DFT results

[ωB97X-D3(BJ)] the gas-phase reaction Si(CH3)3(NHSi(CH3)3) + HOSiH2OSiH2OH → Si(CH3)3(OSiH2OSiH2OH) + Si(CH3)3(NH2), second reactant: a molecular model of a pair of neighbouring silanols; surface modeled: silica: MBO(H–N) for the new bond in the second product = 0.95